Simulation summary

The recoil ejection of O from the surface of pristine IrO<sub>2</sub>(110) (momentum imparted along the outward normal to the topmost atom, O, held to the surface by 2 O-Ir bonds, 1.20 nm² surface cell at 0 K) was studied in r2SCAN, where its mean d_O-Ir to the surface prior to the kick equals 1.97 Å, its q<sub>Bader</sub> of the kicked O (before the kick) equals -0.76 e and its average QTAIM charge of the Ir atoms directly bonded to it before the impulse equals 1.80 e.